DFT results

Dy2OS2 [Pnma], hydrogen at an interstitial site
functional: r2SCAN with HSE06 band edges
remark: 4f levels left out
(1+/1-) charge transition level above the VBM: 2.03 eV
(1+/1-) charge transition level below the CBM: 1.10 eV

wurtzite BeO, boron substitutional on beryllium adjacent to a fluorine substitutional on oxygen
functional: PBE0
remark: B_Be–F_O(-3) can rearrange into a lower defect; B_Be–F_O(-4) can rearrange into a lower defect; B_Be–F_O(-4) may not be converged; B_Be–F_O can rearrange into a lower defect
(3-/4-) charge transition level above the VBM: 9.03 eV

MgAu2F8 [P2_1/c], lithium substitutional on magnesium
functional: DD-RSH-CAM
remark: further charges may be stable
(0/1-) charge transition level above the VBM: 2.38 eV
(0/1-) charge transition level below the CBM: 5.36 eV

Ge2SiO6 [C2/c], aluminum substitutional on germanium
functional: r2SCAN with HSE06 band edges
remark: further charges may be stable
(0/1-) charge transition level above the VBM: 2.40 eV
(0/1-) charge transition level below the CBM: 3.51 eV

Ruddlesden–Popper Sr3Ti2O7 [I4/mmm], O vacancy, site 2b at 0 0 0.5
functional: HSE06
remark: further charges may be stable
(2+/1+) charge transition level above the VBM: 3.46 eV
(2+/1+) charge transition level below the CBM: 0.00 eV
(1+/0) charge transition level above the VBM: 3.46 eV
(1+/0) charge transition level below the CBM: 0.00 eV

Y2TeSe2 [Immm], fluorine substitutional on tellurium
functional: HSE06
(1+/0) charge transition level above the VBM: 2.11 eV
(1+/0) charge transition level below the CBM: 0.03 eV

HfZrO4 [Pc], strontium substitutional on hafnium adjacent to a strontium substitutional on hafnium, long-range-ordered alloy
functional: r2SCAN
remark: the host may rearrange around Sr_Hf–Sr_Hf(0)
(0/2-) charge transition level above the VBM: 0.56 eV

Cu2MoO4 [Fddd], interstitial oxygen
functional: r2SCAN with HSE06 band edges
remark: further charges may be stable
(1-/2-) charge transition level above the VBM: 1.68 eV
(1-/2-) charge transition level below the CBM: 0.86 eV

AgInW2O8 [P2/c], strontium substitutional on silver
functional: HSE06
remark: further charges may be stable
(1+/0) charge transition level above the VBM: 2.86 eV
(1+/0) charge transition level below the CBM: 0.66 eV

Ba3Te2O9 [P6_3/mmc], fluorine substitutional on oxygen, Wyck. 12k, x/a = 0.16, y/b = 0.33, z/c = 0.09
functional: r2SCAN with HSE06 band edges
(1+/1-) charge transition level above the VBM: 2.81 eV
(1+/1-) charge transition level below the CBM: 1.68 eV

AlN [Fm-3m], Al vacancy
functional: r2SCAN with HSE06 band edges
remark: further charges may be stable
(2-/3-) charge transition level above the VBM: 1.12 eV
(2-/3-) charge transition level below the CBM: 4.93 eV

black P [Cmce], O on P's site
functional: r2SCAN+rVV10 with HSE06 band edges
(0/1-) charge transition level above the VBM: 0.02 eV
(0/1-) charge transition level below the CBM: 0.38 eV

InGa2Te3 [C2/m], bromine substitutional on tellurium, crystallographic site 4i, (x, y, z) = (0.47, 0, 0.68)
functional: DD-RSH-CAM
(1+/1-) charge transition level above the VBM: 1.14 eV
(1+/1-) charge transition level below the CBM: 0.66 eV

YSc3O6 [Ia-3], Mg on Y's site
functional: r2SCAN with HSE06 band edges
(0/1-) charge transition level above the VBM: 0.92 eV
(0/1-) charge transition level below the CBM: 4.49 eV

2H-MoS2 [P6_3/mmc], oxygen substitutional on sulfur adjacent to a titanium substitutional on molybdenum
functional: r2SCAN
(0/1-) charge transition level above the VBM: 0.13 eV
(1-/2-) charge transition level above the VBM: 0.50 eV

CuAlTeS [Cc], S on Te's site
functional: HSE06
(0/2-) charge transition level above the VBM: 2.46 eV
(0/2-) charge transition level below the CBM: 0.02 eV

ZrO2 [P42/nmc], interstitial Cr
functional: DD-RSH-CAM
remark: further charges may be stable
(5+/3+) charge transition level above the VBM: 1.80 eV
(5+/3+) charge transition level below the CBM: 4.86 eV
(3+/1+) charge transition level above the VBM: 4.99 eV
(3+/1+) charge transition level below the CBM: 1.67 eV
(1+/0) charge transition level above the VBM: 6.06 eV
(1+/0) charge transition level below the CBM: 0.60 eV

GaAs, arsenic antisite on the gallium site adjacent to a copper substitutional on gallium
functional: HSE06
remark: at or just beyond a band edge in HSE06
(1-/2-) charge transition level above the VBM: 1.38 eV
(1-/2-) charge transition level below the CBM: -0.03 eV

Na3BP2 [P21/c], S on P's site, site 4e at 0.0 0.72 0.36
functional: r2SCAN with HSE06 band edges
(1+/0) charge transition level above the VBM: 1.45 eV
(1+/0) charge transition level below the CBM: 1.16 eV

MgHgSi2P4 [I-4], mercury vacancy
functional: HSE06
(2+/0) charge transition level above the VBM: 0.39 eV
(2+/0) charge transition level below the CBM: 1.81 eV
(0/1-) charge transition level above the VBM: 0.58 eV
(0/1-) charge transition level below the CBM: 1.62 eV
(1-/2-) charge transition level above the VBM: 0.74 eV
(1-/2-) charge transition level below the CBM: 1.46 eV

half-Heusler YPtSb, germanium substitutional on antimony
functional: HSE06
(0/1-) charge transition level above the VBM: 0.01 eV
(0/1-) charge transition level below the CBM: 0.78 eV

Ba3(BO3)P [P6_3/mmc], silicon substitutional on boron
functional: DD-RSH-CAM
(1+/0) charge transition level above the VBM: 1.07 eV
(1+/0) charge transition level below the CBM: 1.81 eV
(0/1-) charge transition level above the VBM: 1.55 eV
(0/1-) charge transition level below the CBM: 1.33 eV

CaTe2O5 [P21/c], interstitial H
functional: HSE06
(1+/1-) charge transition level above the VBM: 3.41 eV
(1+/1-) charge transition level below the CBM: 1.30 eV

Ti2RhIrAs2 [Pm], S on As's site, site 1b at 0.12 0.5 0.88
functional: HSE06
remark: further charges may be stable
(1+/0) charge transition level above the VBM: 1.58 eV
(1+/0) charge transition level below the CBM: 0.15 eV